Computed values

r²SCAN+rVV10 gives SnAu₂Mn₂Mg (space group Imm2) (remark: not the ground state) a heat of formation of -0.13 eV atom⁻¹.
MACE-MPA-0+D3(BJ) (machine-learned potential) predicts that Sc2ZnSnN4 (space group Pm) has a heat of formation of -0.91 eV atom⁻¹.